Calculated properties

Compound & Symmetry & Case & Method & Result \\
\hline
Zr$_2$PtAl$_3$ & Cmmm, No. 65 & - & HSE06 & theoretical energy band gap 0.00 eV \\
Ba$_3$SrHf$_4$O$_{12}$ & Amm2, No. 38 & biaxial ε$_∥$ = +1.2%, (001) plane & PBEsol & d$_{max}$ from O to its first coordination shell 2.109 Å; ε$_⊥$ (normal to the (001) plane) -0.715 % \\